According to DFT (r2SCAN), ZrTaN3 (Ibca) has an E_form of -1.54 eV atom⁻¹.